Formula, Symmetry, Theory, Result
Zr2TiHfTe8, C2, optB88-vdW, "near-Fermi-level density of states (DOS, window half-width ≈ 0.4 eV) 0.409 states/eV per atom"
Al3CoTa2, P6_3/mmc, HSEsol, theoretical E_gap 0.00 eV